Q: What does HSE06 hybrid DFT give for NaAlHfPbO6 (R3, #146)?
A: The maximum phonon frequency at Γ (simulation cell) is 749.2 cm^-1 and the excess enthalpy over a mechanical mixture of R3 NaAlPb2O6 and R3 NaAlHf2O6 is 5.678 meV per atom.

Q: What does DFT (PBEsol) give for Sr2AuO2I (R-3m, #166)?
A: The maximum phonon frequency at Γ (simulation cell) is 590.3 cm^-1.

Q: What does r2SCAN+D3(BJ) give for Sb2STeSe (P2/m, #10)?
A: The maximum phonon frequency at Γ (simulation cell) is 218.7 cm^-1 and the excess enthalpy over a mechanical mixture of R-3m Sb2STe2 and R-3m Sb2SSe2 is 2.886 meV per atom.

Task: estimate the MACE-MPA-0 (machine-learned potential) result for HgBiSb (P3m1, #156) (remark: doubtful: it relaxed to a cell whose proportions differ from the given one's by over 8%).
Answer: maximum phonon frequency at Γ (simulation cell) 121.8 cm^-1

Task: estimate the r2SCAN meta-GGA result for 2H delafossite CuAlO2.
Answer: maximum phonon frequency at Γ (simulation cell) 863.8 cm^-1

Task: estimate the r2SCAN+D3(BJ) result for RaSrPd2O6 (P3m1, #156).
Answer: maximum phonon frequency at Γ (simulation cell) 620.2 cm^-1

Task: estimate the r2SCAN meta-GGA result for BaNbNO2 (P4mm).
Answer: maximum phonon frequency at Γ (simulation cell) 927.0 cm^-1

Task: estimate the SOGGA11 result for HfZrN2Se (C2/m, #12).
Answer: maximum phonon frequency at Γ (simulation cell) 681.3 cm^-1

Q: What does HSE06 hybrid DFT give for ZnInAlSe2S2 (C2)?
A: The maximum phonon frequency at Γ (simulation cell) is 441.5 cm^-1 and the excess enthalpy over a mechanical mixture of I-4 ZnInAlS4 and I-4 ZnInAlSe4 is 4.088 meV per atom.

Task: estimate the PET-OMat-S (machine-learned potential) result for ZrNbTi2Ge2 (I4mm).
Answer: maximum phonon frequency at Γ (simulation cell) 330.3 cm^-1 and excess enthalpy over a mechanical mixture of I4/mmm NbTiGe and I4/mmm ZrTiGe -3.229 meV per atom

Task: estimate the MACE-MPA-0 (machine-learned potential) result for ScRu2Si2 (I4/mmm, #139).
Answer: maximum phonon frequency at Γ (simulation cell) 431.0 cm^-1

Q: What does DFT-LDA give for Al2In2PAsSb2 (Fmm2)?
A: The maximum phonon frequency at Γ (simulation cell) is 368.7 cm^-1 and the excess enthalpy over a mechanical mixture of I-42m In4PAsSb2 and I-42m Al4PAsSb2 is 9.129 meV per atom.

Task: estimate the DFT (PBEsol) result for BaAlGaPo4 (I222, #23).
Answer: maximum phonon frequency at Γ (simulation cell) 279.6 cm^-1 and excess enthalpy over a mechanical mixture of I422 BaAl2Po4 and I422 BaGa2Po4 1.573 meV per atom

Q: What does HSE06 hybrid DFT give for Sr4BrCl7 (Pm, #6)?
A: The maximum phonon frequency at Γ (simulation cell) is 207.5 cm^-1 and the excess enthalpy over a mechanical mixture of Pnma SrBr2 and Pnma SrCl2 is 4.406 meV per atom.

Q: What does PET-MAD-S 1.6 (machine-learned potential) give for CsKCd2As2 (C2/m)?
A: The maximum phonon frequency at Γ (simulation cell) is 192.1 cm^-1.

Q: What does DFT-LDA give for Sn2SiGe (Imm2)?
A: The maximum phonon frequency at Γ (simulation cell) is 367.0 cm^-1.